Calculated properties

Calculations on tetragonal Nb2Ir2In [P4/mbm, No. 127] with MACE-MPA-0 (machine-learned potential) yield a bulk modulus B_0 of 167 GPa.
With EAM (force field), we obtain for rhombohedral Co4Fe [R-3m, No. 166] a bulk modulus B_0 of 165 GPa.
With DFT-PBEsol, we obtain for Sr2ZrSnO6 [C2/m] a bulk modulus B_0 of 158 GPa.
Calculations on fcc Cu with PET-OMat-S (machine-learned potential) yield a bulk modulus B_0 of 145 GPa. In experiments on it, the bulk modulus is 140 GPa (cold-drawn).
With PET-OMat-S (machine-learned potential), we obtain for cubic Au2Ge [Fm-3m, No. 225] a bulk modulus B_0 of 93 GPa.
Calculations on Y2CoCu [P4/mmm] with DFT-r2SCAN (remark: not the ground state) yield a bulk modulus B_0 of 74 GPa.
Calculations on trigonal Nb3Co2RuSi3 [P3m1, No. 156] with SevenNet-l3i5 (machine-learned potential) yield a bulk modulus B_0 of 178 GPa.
Calculations on orthorhombic HgMg2Te3 [Imm2, No. 44] with DFT-r2SCAN yield a bulk modulus B_0 of 38 GPa.